polar orthorhombic (Pca21) HfO2 with Er on 6.25% of the cation sites and compensating vacancies on 1.56% of the O sites, (111) film at -2% biaxial strain, one quasi-random Hf30Er2O63 cell, single domain, axis 1 the long one and 3 along the polarization as counted from fluorite
functional: r²SCAN+rVV10
remark: not checked against measurements
d33,f along the film normal: -2.81 pm/V

polar orthorhombic (Pca21) Hf0.5Zr0.5O2 with Ge on 6.25% of the cation sites, (001) film at +1% biaxial strain, one quasi-random Hf15Zr15Ge2O64 cell, single domain, axis 1 the long one and 3 along the polarization as counted from fluorite
functional: PBEsol
remark: not checked against measurements
d33,f along the film normal: -5.54 pm/V

HfO2:La (Pca2₁, 6.25% cation-site substitution, 1.56% of O sites vacant for charge balance), (111) film at -2% biaxial strain, one quasi-random Hf30La2O63 cell, single domain, axis 1 the long one and 3 along the polarization as counted from fluorite
functional: r²SCAN+rVV10
remark: not checked against measurements
d33,f along the film normal: -6.81 pm/V

polar orthorhombic (Pca21) Hf0.5Zr0.5O2 with Sr on 3.12% of the cation sites and compensating vacancies on 1.56% of the O sites, (111) film at +2% biaxial strain, one quasi-random Zr16Hf15SrO63 cell, single domain, axis 1 the long one and 3 along the polarization as counted from fluorite
functional: r²SCAN
remark: not checked against measurements
d33,f along the film normal: -1.46 pm/V

Ca-Ti co-doped wurtzite AlN with 8.33% Ca and 8.33% Ti on the cation sites, (0001) film at +1% biaxial strain, one quasi-random Al40Ca4Ti4N48 cell, single domain
functional: PBEsol
remark: the same calculation in r2SCAN+rVV10 missed its lab check
d33,f along the film normal: 8.28 pm/V

ZrO2 doped with 12.5% V (cation-site basis) in the polar orthorhombic Pca2_1 phase, with 3.12% cation vacancies (cation-site basis) as charge compensation, stress-free, one quasi-random Zr27V4O64 cell, single domain, axis 1 the long one and 3 along the polarization as counted from fluorite
functional: r²SCAN+rVV10
remark: not checked against measurements
thin-film piezoelectric coefficient d33,f along c, substrate-clamped: -4.36 pm/V

HfO2:Al (Pca2₁, 6.25% cation-site substitution, 1.56% of O sites vacant for charge balance), (111) film at -2% biaxial strain, one quasi-random Hf30Al2O63 cell, single domain, axis 1 the long one and 3 along the polarization as counted from fluorite
functional: r²SCAN
remark: not checked against measurements; the polar phase is strongly distorted
d33,f along the film normal: -5.14 pm/V

Zn-Si co-doped wurtzite GaN with 8.33% Zn and 8.33% Si on the cation sites, (0001) film at -2% biaxial strain, one quasi-random Ga40Zn4Si4N48 cell, single domain
functional: r²SCAN+rVV10
remark: this method missed its lab check
d33,f along the film normal: 1.19 pm/V

Ga-doped wurtzite Al0.67Sc0.33N with Ga on 8.33% of cation sites, (0001) film at -3% biaxial strain, one quasi-random Al28Sc16Ga4N48 cell, single domain
functional: PBEsol
remark: the same calculation in r2SCAN+rVV10 missed its lab check
d33,f along the film normal: 5.33 pm/V

Y-doped wurtzite AlN with Y on 16.7% of cation sites, (0001) film at -2% biaxial strain, one quasi-random Al40Y8N48 cell, single domain
functional: PBEsol
remark: the same calculation in r2SCAN+rVV10 missed its lab check
d33,f along the film normal: 4.72 pm/V

Y-doped wurtzite Al0.75Sc0.25N with Y on 16.7% of cation sites, (0001) film at +1% biaxial strain, one quasi-random Al28Sc12Y8N48 cell, single domain
functional: r²SCAN+rVV10
remark: this method missed its lab check
d33,f along the film normal: 15.52 pm/V

Hf0.5Zr0.5O2:Ba (Pca2₁, 3.12% cation-site substitution, 1.56% of O sites vacant for charge balance), (111) film at -3% biaxial strain, one quasi-random Zr16Hf15BaO63 cell, single domain, axis 1 the long one and 3 along the polarization as counted from fluorite
functional: LDA
remark: not checked against measurements
d33,f along the film normal: -4.50 pm/V

Mg-doped wurtzite ZnO with Mg on 66.7% of cation sites, (0001) film at +2% biaxial strain, one quasi-random Mg32Zn16O48 cell, single domain
functional: LDA
remark: the same calculation in r2SCAN+rVV10 missed its lab check
d33,f along the film normal: 25.41 pm/V

polar orthorhombic (Pca21) HfO2 with La on 12.5% of the cation sites and compensating vacancies on 3.12% of the O sites, with the dopants clustered on neighbouring sites, stress-free, Hf28La4O62 cell, single domain, axis 1 the long one and 3 along the polarization as counted from fluorite
functional: LDA
remark: not checked against measurements; the polar phase is strongly distorted; functionals disagree widely
thin-film piezoelectric coefficient d33,f along c, substrate-clamped: -2.09 pm/V

titanium-doped Hf0.5Zr0.5O2 in the polar Pca2_1 phase, Ti on 6.25% of cation sites, (001) film at +1% biaxial strain, one quasi-random Hf15Zr15Ti2O64 cell, single domain, axis 1 the long one and 3 along the polarization as counted from fluorite
functional: PBEsol
remark: not checked against measurements
d33,f along the film normal: -6.17 pm/V

titanium-doped ZrO2 in the polar Pca2_1 phase, Ti on 12.5% of cation sites, stress-free, one quasi-random Zr28Ti4O64 cell, single domain, axis 1 the long one and 3 along the polarization as counted from fluorite
functional: r²SCAN
remark: not checked against measurements
thin-film piezoelectric coefficient d33,f along c, substrate-clamped: -7.67 pm/V

La-doped wurtzite Al0.67Sc0.33N with La on 16.7% of cation sites, (0001) film at +3% biaxial strain, one quasi-random Al24Sc16La8N48 cell, single domain
functional: PBEsol
remark: the same calculation in r2SCAN+rVV10 missed its lab check
d33,f along the film normal: 19.58 pm/V

titanium-doped HfO2 in the polar Pca2_1 phase, Ti on 6.25% of cation sites, (001) film at -1% biaxial strain, one quasi-random Hf30Ti2O64 cell, single domain, axis 1 the long one and 3 along the polarization as counted from fluorite
functional: LDA
remark: not checked against measurements
d33,f along the film normal: -2.83 pm/V

Zn-Si co-doped wurtzite AlN with 16.7% Zn and 16.7% Si on the cation sites, (0001) film at -2% biaxial strain, one quasi-random Al32Zn8Si8N48 cell, single domain
functional: PBEsol
remark: the same calculation in r2SCAN+rVV10 missed its lab check
d33,f along the film normal: 2.28 pm/V

cerium-doped HfO2 in the polar Pca2_1 phase, Ce on 12.5% of cation sites, (001) film at 0% biaxial strain, one quasi-random Hf28Ce4O64 cell, single domain, axis 1 the long one and 3 along the polarization as counted from fluorite
functional: r²SCAN+rVV10
remark: not checked against measurements
d33,f along the film normal: -4.04 pm/V

Y-doped wurtzite Al0.67Sc0.33N with Y on 16.7% of cation sites, (0001) film at 0% biaxial strain, one quasi-random Al24Sc16Y8N48 cell, single domain
functional: PBEsol
remark: the same calculation in r2SCAN+rVV10 missed its lab check
d33,f along the film normal: 21.83 pm/V

polar orthorhombic (Pca21) HfO2 with Sr on 6.25% of the cation sites and compensating vacancies on 3.12% of the O sites, (111) film at -2% biaxial strain, one quasi-random Hf30Sr2O62 cell, single domain, axis 1 the long one and 3 along the polarization as counted from fluorite
functional: r²SCAN+rVV10
remark: not checked against measurements
d33,f along the film normal: -6.68 pm/V

Zn-Si co-doped wurtzite GaN with 16.7% Zn and 16.7% Si on the cation sites, (0001) film at +2% biaxial strain, one quasi-random Ga32Zn8Si8N48 cell, single domain
functional: r²SCAN
remark: the same calculation in r2SCAN+rVV10 missed its lab check
d33,f along the film normal: 2.67 pm/V

hafnium-doped wurtzite AlN (6.25% of the cation sites) with 2.08% compensating cation vacancies, (0001) film at 0% biaxial strain, one quasi-random Al44Hf3N48 cell, single domain
functional: r²SCAN
remark: the same calculation in r2SCAN+rVV10 missed its lab check
d33,f along the film normal: 5.01 pm/V